Simulation summary

Compound	Case	Method	Electron effective mass m* [mₑ]	measured
wolframite-type gallium tantalate	+3% biaxial strain parallel to (001)	SG4	0.91	-
hexagonal cadmium selenide	-	LDA	0.05	electron mass 0.13 m_e (mean value)